Simulation summary

compound, symmetry, method, remark, ΔH_mix relative to SrAu₂SnSe₄ (I222) and SrAu₂SnS₄ (I222) [meV atom⁻¹]
SrAu2SnSe2S2, C2, PBEsol, doubtful: the cell and its end members may not have kept one structure, 2.750